At the r²SCAN level, B interstitial migration in zincblende ZnS (path: the lowest for long-range travel, charge +3) (remark: a rival form or path lies close; it may have changed its form; not checked against measurements) shows a migration barrier at -2% biaxial strain in the (001) plane in the most favourable orientation of 1.151 eV.